DFT results

Ti2ZrC3 (I4/mmm) by PET-OMAD-S (machine-learned potential) -> formation enthalpy -0.85 eV/atom